Computed values

Crystal	Space group	Case	experiment	Method	Remark	Theoretical minimum direct band gap [eV]
3C-SiC	F-43m	-3% biaxial strain in the (001) plane	unstrained SiC (cubic, F-43m): smallest direct gap 6.0 eV (300 K)	SCAN	-	5.064
W2Se3Te	Imm2	Imm2 order with 36% unlike pairs	-	HSEsol	-	1.293
LiBiHfZrO6	F-43m	at 9 GPa	-	PBEsol	-	1.109
ZrO2 (zirconium oxide)	P4_2/nmc	-1.2% biaxial strain in the (001) plane	ZrO2 (tetragonal, P42/nmc): smallest direct gap 5.87 eV (film, nanostructure, 5 nm layers in Al2O3 nanolaminate, Al2O3 absorption subtracted, optical transmission and reflection)	HSE06	-	5.913
CsGeCl3	Pm-3m	on the lattice of CsGeBr3	-	HSE06@PBE	-	2.180
TlCaBr3 (thallium calcium bromide)	Pm-3m	on the lattice of CsCaBr3	-	GW (G0W0@LDA)	-	5.537
Pb2ZnI6	P3m1	on the lattice of Pb2CdI6	-	PBEsol+D3	-	1.842
LaLuO3 (lanthanum lutetium oxide)	P3m1	-	LaLuO3 (perovskite, Pnma): optical gap 5.6 eV	HSE06	-	6.082
Sc3InN4	Pmmm	+1.5% shear strain between [100] and [010]	-	PBEsol0	-	2.443
Hg3S2Se	P3m1	at 3 GPa	-	PBE0	-	0.506
wurtzite magnesium telluride	-	at 1.5 GPa	MgTe (β, wurtzite, P63mc) at ambient pressure: band gap 3.49 eV (direct)	GW (G0W0@LDA)	-	3.614
cubic barium metastannate	Pm-3m	started as R3m	smallest direct gap 3.5 eV (cubic perovskite, approximate)	GW (G0W0@PBE)	-	2.507
Si3H	P-3m1	-	-	LDA (VWN)	-	1.245
Ge5Si3	P3m1	+1.6% uniaxial strain along [1-100]	-	LDA	doubtful: the gap is so narrow that the bands may be crossed or inverted	0.035
LiInO2 (lithium indate)	P6_3/mmc	at 4 GPa	-	PBE	-	2.008
CdHgSe2	P-4m2	-	-	HSE06	-	0.684
CsPbI3	Amm2	-	-	PBE0@PBE	doubtful: the k-mesh, or the interpolation on it, may be too coarse	2.594
hexagonal germanium oxide	-	+2.4% biaxial strain in the (0001) plane, other dimensions held	unstrained GeO2 (hexagonal, quartz type, P3121): band gap 6.6 eV	PBE	-	3.225
InScNP	P3m1	-	-	GW (G0W0@PBE)	-	1.693
As2SeS2	-	sheet, +1% biaxial strain in its plane	-	HSE06	-	3.223
NaLiSb2Se4	Pmm2	+1% uniaxial strain along [001]	-	PBE	-	0.364
Pb3SnSe4	P4/mmm	-	-	rSCAN	doubtful: the gap is so narrow that the bands may be crossed or inverted	0.080
PbS (lead sulphide)	P6_3mc	-	PbS (rocksalt, Fm-3m): smallest direct gap 0.41 eV (300 K, direct)	r²SCAN+rVV10	-	0.944
Ti2Pd2AlP	R3m	-	-	GW (G0W0@PBE)	-	0.793